r2SCAN predicts that a (110)-oriented clinopyroxene CaMgSi$_2$O$_6$ surface has a surface energy γ of 1.1 J m⁻².
r²SCAN+rVV10 predicts that the (111) surface of CoIn3Al8Sb12 (P1) (remark: perhaps lowered by a distortion) has a surface energy γ of 0.8 J m⁻².